Simulation summary

Calculations on a sheet of BN with HSE06 yield a CBM depth below vacuum of 1.00 eV.
With HSE06, we obtain for a sheet of GeSnS2Se2 a CBM depth below vacuum of 5.41 eV.
With revTPSS, we obtain for a two-dimensional structure of Bi2Se3 a CBM depth below vacuum of 5.04 eV.
Calculations on a sheet of Pb2SSe with r²SCAN (remark: doubtful) yield a CBM depth below vacuum of 2.79 eV.